## orthorhombic Hf0.5Zr0.5O2(100)/amorphous SiO2 stack, Zr atom (bonded to 6 O at 2.04 to 2.28 Å; 3.8 Å from the defect's centre; 1.4 Å into the orthorhombic Hf0.5Zr0.5O2 from the interface) at an O vacancy with added H (charge +3; 1.4 Å into the amorphous SiO2 from the interface) in a stack
r²SCAN ΔSCF on HSE06 geometries results
remark: atoms' shifts narrowly missed their lab check; one small model of the interface; the alloy is an ordered stand-in; includes a wider rearrangement of the stack; atoms move off their sites; the passivant doesn't stay bonded at the defect
core-level Zr 3d binding-energy shift (relative to the mean line inside the orthorhombic Hf0.5Zr0.5O2 without the defect): 0.91 eV